{"compound": "Mn3RhAs4", "space_group": "P2/m", "method": "r2SCAN", "field gradient Vzz (Rh) [×10²¹ V/m²]": -1.29, "field gradient's asymmetry (Rh)": 0.84}
{"compound": "Ti3Pd2Cu", "space_group": "Cmmm", "method": "r2SCAN", "field gradient Vzz (Pd) [×10²¹ V/m²]": -2.16, "field gradient's asymmetry (Pd)": 0.50, "quadrupole coupling size (Pd) [MHz]": 34.5, "highest NQR line (Pd) [MHz]": 9.92, "field gradient Vzz (Cu) [×10²¹ V/m²]": -2.06, "field gradient's asymmetry (Cu)": 0.43}
{"compound": "RhTiRuSe4", "space_group": "Cm", "method": "r2SCAN", "field gradient Vzz (Rh) [×10²¹ V/m²]": 2.27, "field gradient's asymmetry (Rh)": 0.01, "field gradient Vzz (Ti) [×10²¹ V/m²]": -3.81, "field gradient's asymmetry (Ti)": 0.34, "quadrupole coupling size (Ti) [MHz]": 22.8, "highest NQR line (Ti) [MHz]": 4.82}
{"compound": "chromium antimonate", "space_group": "Cmmm", "method": "r2SCAN+U", "field gradient Vzz (Cr) [×10²¹ V/m²]": -1.80, "field gradient's asymmetry (Cr)": 0.10, "quadrupole coupling size (Cr) [MHz]": 6.51, "highest NQR line (Cr) [MHz]": 3.26, "field gradient Vzz (Sb) [×10²¹ V/m²]": -11.0, "field gradient's asymmetry (Sb)": 0.91}